{"compound": "MoMn₃V₄", "space_group": "Im3̄m", "method": "rMS-RPBEl", "remark": "doubtful: it includes the strain energy of another functional's geometry", "mixing energy relative to VMo and VMn in the Pm3̄m structure [meV per atom]": 73.78}